DFT results

We ran r2SCAN+rVV10 on Ba₂Sb₂Zn [Ibam, no. 72] and found that its largest phonon frequency in the Brillouin zone is 177 cm-1, its centroid of the phonon DOS is 96 cm-1, its Debye temp. (from avg. phonon frequency) is 184 K, its largest frequency gap in the phonon band structure is 0 cm-1, its E_ZPE is 17.8 meV atom⁻¹ and its specific heat c_v at 298 K is 0.209 kJ/(kg K).
When laurite (ruthenium disulfide) is calculated with r²SCAN, the largest phonon frequency in the Brillouin zone is 441 cm-1, the centroid of the phonon DOS is 306 cm-1, the Debye temp. (from avg. phonon frequency) is 587 K, the largest frequency gap in the phonon band structure is 14 cm-1, the E_ZPE is 56.9 meV atom⁻¹ and the specific heat c_v at 298 K is 0.375 kJ/(kg K).